crystal & symmetry & system & method & remark & result \\
\hline
bare m-HfO$_{2}$($\bar{1}$11) surface & - & surface O atom (bonded to 2 Hf, and to Si of the adsorbate; 0.1 Å above the adsorbate-free surface's top heavy atom) beside the adsorbed product of the step SiH2(NEt2)2 → SiH2(NEt2)* + NEt2*, coverage 0.76 × 10¹⁴ cm⁻² & r²SCAN on r²SCAN+rVV10 geometries & the product may have lower forms & Bader charge of O (ground state) -1.51 e; Bader charge of O (with the core hole, counting its charge) -0.88 e \\
hexagonal lanthanum(III) oxide & - & complex of an O monovacancy and an Al dopant on a La site, net charge +2, on 6-fold O (O–La distance 2.73 Å) and 4-fold O (O–La distances 2.37 to 2.45 Å) sites & DFT-r2SCAN & - & Bader charge of O (one atom 4.8 Å from the defect's centre) -1.50 e; Bader charge of La (one atom 4.8 Å from the defect's centre) 2.08 e; Bader charge of O (one atom 5.0 Å from the defect's centre) -1.37 e; Bader charge of O (one atom 5.2 Å from the defect's centre) -1.37 e; Bader charge of La (one atom 5.2 Å from the defect's centre) 2.09 e; Bader charge of La (one atom 5.4 Å from the defect's centre) 2.10 e \\
alpha-quartz silicon dioxide & P3$_{2}$21 & complex of a Mg dopant on a Si site and a B dopant on a Si site, defect charge of -1 & DFT-r2SCAN & - & Bader charge of O (one atom 1.5 Å from the defect's centre) -0.81 e; Bader charge of O (one atom 2.4 Å from the defect's centre) -1.60 e; Bader charge of O (one atom 2.5 Å from the defect's centre) -1.61 e; Bader charge of O (one atom 2.6 Å from the defect's centre, the lower in value of 2 sorts there) -1.58 e; Bader charge of O (one atom 2.6 Å from the defect's centre, the higher in value of 2 sorts there) -0.87 e; Bader charge of O (one atom 2.9 Å from the defect's centre) -1.61 e \\